{"formula": "reaction Ru(acac)3* → Ru(CH3C(O)CHC(CH2)O)(acac)2* + H* on Ru(0001) precovered with 0.6 acac per nm²", "case": "1.59 nm² cell, acac: acetylacetonate", "xc": "RPBE//rev-vdW-DF2", "change in transition-state energy from the clean surface, with both energies relative to the gas [eV]": 0.25}
{"formula": "MoO₂I* → MoOI* + O* on Mo(110) with 6.2 × 10¹⁴ O atoms/cm² present beforehand", "case": "supercell area of 1.12 nm²", "xc": "RPBE//rev-vdW-DF2", "remark": "the layer rearranges into a higher form than its reference, and a lower one may exist; the clean surface's value is doubtful", "change in transition-state energy from the clean surface, with both energies relative to the gas [eV]": 1.72}
{"formula": "O–O bond breaking (O₂* → 2 O*) on Rh(111) at an acac precoverage of 1.9 per nm²", "case": "1.57 nm² cell, acac: acetylacetonate", "xc": "r²SCAN+rVV10//rev-vdW-DF2", "remark": "the same calculation in rev-vdW-DF2 missed its lab check on clean surfaces' barriers; the slab's lower magnetic state isn't used; the clean surface's value is doubtful; the clean surface's cell may differ in width", "change in transition-state energy from the clean surface, with both energies relative to the gas [eV]": -0.08}